DFT results

Crystal; Symmetry; Case; Theory; Remark; Result
CeN (cerium nitride); Fm-3m; (110) surface, 7.1 Å slab; DFT-r2SCAN; -; surface energy 1.72 J/m2
MgBi2Te4 (magnesium bismuth telluride); R-3m; -; DFT (LDA); -; mean electron mass 0.12 m_e
Cu6Zn; R-3; Li substituting for Zn, 1 in 4; r2SCAN+SOC; doubtful: it includes the strain energy of another functional's geometry; substitution energy 0.23 eV
BaCu2In intermetallic; R-3m; neutral Ba monovacancy (VBa), relative to the pure elements, supercell of 32 atoms; DFT-HSE06; doubtful: it includes the strain energy of another functional's geometry; defect formation energy 2.38 eV
SrNiSi2 (strontium nickel silicide); R3m; neutral interstitial H (H_{i}), 32-site supercell; PBEsol+DMFT; -; "largest lasting moment of a d shell in the paramagnet 0.000 μB; largest instantaneous moment of a d shell 0.947 μB"
Nb2Au3; I4/mmm; (110) surface, 6.1 Å film; DFT-HSE06; doubtful: it includes the strain energy of another functional's geometry; surface energy 1.74 J/m2
CdS2SeZn2; P6_3mc; (10-10) surface, 3.4 Å slab; DFT-r2SCAN; -; electron affinity 3.25 eV
F3OV; P2_1/c; two-dimensional crystal, 1-layer-thick film; rVV10; -; electron affinity 6.56 eV
Mg2AuZn3 intermetallic; Fmmm; neutral Au antisite on the Mg site (AuMg) (next to 2 Au, 2 Mg and 10 Zn), 36-site supercell; HISS; -; density of states within about 0.4 eV of the Fermi level 0.237 states/eV per atom
BGaIn2NP3; P1; -; DFT-r2SCAN; -; energy of formation -0.24 eV/atom
CoCl3; -; sheet; DFT-r2SCAN; -; ionization energy 7.21 eV
CoPtNiAl intermetallic; R3m; (11-20) surface, 8.1 Å slab; DFT-PBEsol; -; net moment 0.51 μB/atom
Y2Te3; Fddd; (001) surface, 19.3 Å film; HISS; -; calculated smallest direct gap 1.829 eV
Ba3Zn2P4 (barium zinc phosphide); C2/m; (010) surface, 8.6 Å slab; SevenNet-l3i5 (machine-learned potential); -; surface energy 0.46 J/m2
Pd5Ag2 intermetallic; C2/c; (001) surface, 7.1 Å slab; rev-vdW-DF2; doubtful; work function 4.95 eV
HfZrSn; P31m; Nb substituting for Hf, 1 in 9; DFT-HSE06; -; substitution energy 0.35 eV
K2NaTlI4; P2/m; neutral I vacancy (next to 3 K, 2 Na and 1 Tl), 32-atom cell; DFT-r2SCAN; -; "net spin moment of the cell 1 μB; largest spin moment on one atom 0.247 μB"
MoCo2 intermetallic; P6_3/mmc; -; MS1; doubtful: it includes the strain energy of another functional's geometry; energy of formation 0.08 eV/atom
Mg2CdZnTe4 (magnesium cadmium zinc telluride); Cm; -; DFT-r2SCAN; doubtful: it includes the strain energy of another functional's geometry; energy of mixing from Cd3ZnTe4 and Mg3ZnTe4 in the Cm structure 0.996 meV/atom
ZrPdIn2 intermetallic; P4/mmm; (110) surface, 6.8 Å slab; MVS; doubtful; density of states within about 0.2 eV of the Fermi level 0.712 states/eV per atom
K2Na2HgAs2; R-3m; (11-20) surface, 10.6 Å film; PET-MAD-S 1.6 (machine-learned potential); -; surface energy 0.29 J/m2
ZrPt5Zn4 intermetallic; P4/mmm; -; DFT-PBEsol; -; volume 14.6 Å³/atom
Ir4Rh intermetallic; I4/m; (110) surface, 4.3 Å slab; v2-sregTM; -; density of states within about 0.2 eV of the Fermi level 1.834 states/eV per atom
GePdPtSi3V6; Pm; -; DFT-HSE06; doubtful: it includes the strain energy of another functional's geometry; energy of mixing from PtPdV6Si4 and PtPdV6Ge4 in the Pm structure 3.227 meV/atom
Al2In3P3Sb2; Cm; -; PET-MAD-S 1.6 (machine-learned potential); -; lowest optical phonon at the zone centre (negative if imaginary) 42.05 cm⁻¹
La2Ir2Ni; Immm; (100) surface, 4.3 Å film; MACE-MPA-0 (machine-learned potential); -; surface energy 1.03 J/m2
stishovite (O2Si); P4_2/mnm; Se substitutional on Si (SeSi), 1/8 substitution; DFT (LDA); -; substitution energy 8.73 eV
Rb3LaCl6 (rubidium lanthanum chloride); R-3; Hf substitutional on La (HfLa), 1/4 substitution; DFT-PBEsol; -; "net spin moment of the cell 1 μB; largest spin moment on one atom 0.513 μB"
Ba2BiO2ScTe3; Cm; -; SevenNet-0 (machine-learned potential); -; "transverse speed of sound in a polycrystal 1.528 km/s; elastic Debye temperature 164.6 K"
PdTe; R-3m; -; r2SCAN+rVV10; -; "lattice constant a 4.007 Å; lattice constant c 19.55 Å"
Hf5Ge3; P63/mcm; In substituting for Ge, 1 in 12; DFT (LDA); -; density of states within about 0.4 eV of the Fermi level 0.519 states/eV per atom
YbCuAs2 (ytterbium copper arsenide); P4/nmm; (100) surface, 5.8 Å slab; DFT-r2SCAN; -; "mean distance to the nearest neighbour 2.590 Å; distance between the film's outermost nuclei 4.473 Å; shortest distance between two atoms 2.307 Å"